First-principles data

compound  space group  theory  E_mix (ref. InP and GaP, both F4̄3m) [meV/atom]
luzonite-type In₀.₂₅Ga₀.₇₅P  P4̄3m  GFN1-xTB (tight binding)  -97.55